Computed values

At the PBEsol ΔSCF on r²SCAN+rVV10 geometries level, a surface Zr atom (bonded to 6 O, and to O of the adsorbate; 1.1 Å below the adsorbate-free surface's top heavy atom; one of 3 alike) beside reacted Ti(OiPr)4 (split into C9H21O3Ti (on O and Zr) and C3H7O (on Zr)) on bare monoclinic ZrO2(-111) (coverage 0.56 per nm²) (remark: its lab check passed, but had no case like this; other products may be lower; less sure for a transition metal in a compound) shows a ΔBE(Zr 3d5/2) vs. the substrate peak of -0.06 eV.